Computed values

| Compound | Functional | Ev(CuGaO2) - Ev(WSe2) [eV] | Ec(CuGaO2) - Ec(WSe2) [eV] |
|---|---|---|---|
| CuGaO2(11-20) [R-3m]/WSe2(0001) [P63/mmc] interface | r²SCAN+rVV10 with HSE06 band edges | -0.117 | 0.908 |